First-principles data

intermetallic La₃FeBi (R3m) by DFT-LDA -> formation enthalpy -0.53 eV/atom
TaWMo₂N₄ (tantalum tungsten molybdenum nitride) (P3̄m1), at 6 GPa by DFT (r2SCAN) -> electronic DOS in a window of about ±0.2 eV centered on the Fermi energy 0.313 states/eV per atom
CaPbSe₂ (calcium lead selenide) (R3̄m) by GLLB-SC -> me* 0.26 mₑ
AlIn₄As₄Sb (R3m) by PET-MAD-S 1.6 (machine-learned potential) (remark: without LO-TO splitting) -> top zone-centre optical mode 353 cm-1
SrCaN₄ (strontium calcium nitride) (C2), +1% uniaxial strain along [010] by DFT (r2SCAN) -> lattice parameter a 6.429 Å, b 4.070 Å, unit cell dimension c 6.657 Å, mass per unit volume 3.614 g/cm3, average nearest-neighbor distance ⟨dNN⟩ 1.617 Å, smallest first-neighbour distance of calcium 2.313 Å
AuRaSF (P4/nmm) by DFT (r2SCAN) (remark: without LO-TO splitting) -> top zone-centre optical mode 271 cm-1
KTlI₂ (potassium thallium iodide) (R3m) by WC -> lowest optical-branch frequency at the BZ center (negative for an imaginary mode) 46.88 cm-1
MgCuIn (I4mm) by DFT (r2SCAN) -> mass per unit volume 6.224 g/cm3, average nearest-neighbor distance ⟨dNN⟩ 2.797 Å, lattice parameter a 3.532 Å, unit cell dimension c 8.671 Å, mean Cu-site bond distance (CN = 14) 3.062 Å
D022 Al₃Ta, +1% biaxial strain in the (001) plane by hybrid DFT (HSE06) -> calculated band gap 0.00 eV; vs experimental value: unstrained Al3Ta (I4/mmm): band gap 0 eV (metallic, no gap)
MgCuZn₂O₄ (magnesium copper zinc oxide) (Pmm2) by hybrid DFT (HSE06) -> largest local magnetic moment (spin contribution) 0.717 μ_B
Hg₂Cd₂Mg₂TeS₅ (C2), +1.5% uniaxial strain along [010] by DFT (PBEsol) -> calculated lowest direct bandgap 0.666 eV
LaZn3Al (I4mm) by hybrid DFT (HSE06) -> lowest optical-branch frequency at the BZ center (negative for an imaginary mode) 73.27 cm-1
Mg₅STe₄ (R3m) by PET-MAD-S 1.6 (machine-learned potential) -> elastic modulus C44 11.11 GPa, polycrystalline Poisson's ratio ν (Hill average) 0.339, longitudinal wave velocity of the polycrystalline aggregate 3.984 km s⁻¹, vt (polycrystal) 1.968 km s⁻¹, elastic Debye temperature θD 208.8 K
MgGeSb2 (I-42d), at 1.5 GPa by Hartree-Fock+SOC -> calculated lowest direct bandgap 5.988 eV
Ti₂Nb₂N₃ (titanium niobium nitride) (C2/m) by DFT (PBEsol) -> lowest optical-branch frequency at the BZ center (negative for an imaginary mode) 167.5 cm-1, dimensionless electron–phonon coupling λel-ph 0.708, 300 K electron mean free path 3.191 nm
MgCd₂Se₃ (magnesium cadmium selenide) (P3m1) by r2SCAN+D3(BJ)-ATM -> lowest optical-branch frequency at the BZ center (negative for an imaginary mode) 22.57 cm-1, ε∞ (isotropic average) 5.610, static refractive index n(0) averaged over directions 2.369
Hf₂TiAlC₄ (hafnium titanium aluminum carbide) (Pmmm) by SevenNet-l3i5 (machine-learned potential) -> lowest optical-branch frequency at the BZ center (negative for an imaginary mode) 125.9 cm-1
intermetallic Y₂CuAgSn (Pm) by hybrid DFT (HSE06) -> electronic DOS in a window of about ±0.4 eV centered on the Fermi energy 0.551 states/eV per atom
zincblende ZnSe, +3% uniaxial strain along [111], other dimensions held by DFT (PBEsol) -> strain-induced change in total energy 6.764 meV per atom, applied uniaxial stress (σ > 0 for tension) 3.353 GPa
Li₂NaBrI₂ (I4/mmm) by AM05 -> average volume per atom 26.9 Å^3/atom
intermetallic MnRh₂Al₃ (P4/mmm), +0.75% biaxial strain in the (001) plane by hybrid DFT (HSE06) -> lowest optical-branch frequency at the BZ center (negative for an imaginary mode) 109.1 cm-1
intermetallic Sc₆Ir₃NiPd₂ (Cmmm) by PET-OMat-S (machine-learned potential) -> formation enthalpy -0.90 eV/atom
Pb₅STe₄ (R3m) by DFT (r2SCAN) -> calculated band gap 0.72 eV
2H-Ag, +6.75% shear strain between [0001] and [11-20] by HSE12s -> lowest optical-branch frequency at the BZ center (negative for an imaginary mode) 61.44 cm-1
BaCo₂Si₂ (barium cobalt silicide) (I4/mmm) by SG4 -> electronic DOS in a window of about ±0.2 eV centered on the Fermi energy 0.377 states/eV per atom
intermetallic RuRh₂Zn (P4/mmm) by SCAN -> electronic DOS in a window of about ±0.2 eV centered on the Fermi energy 0.606 states/eV per atom, average Fermi velocity 4.848 10⁵ m/s
HfTiSe₄ (hafnium titanium selenide) (C2/c) by optB88-vdW -> electronic DOS in a window of about ±0.4 eV centered on the Fermi energy 0.295 states/eV per atom
GaInAsP (P4̄m2), -1.5% uniaxial strain along [001] by r2SCAN-L -> average volume per atom 24.2 Å^3/atom
IrNiSn4 (R-3m) by DFT (r2SCAN) -> formation enthalpy -0.21 eV/atom
Zn₅SeTe₄ (R3m) by Stillinger-Weber (force field) -> average volume per atom 27.2 Å^3/atom
intermetallic SrNiAuZn₂ (Cmcm) by r2SCAN+rVV10 (remark: doubtful) -> mixing enthalpy with respect to I4/mmm SrAu₂Zn₂ and I4/mmm SrNi₂Zn₂ -14.91 meV per atom
Cr₂AlB (chromium aluminum boride) (P6₃/mmc) by PBEsol+DMFT -> calculated band gap 0.00 eV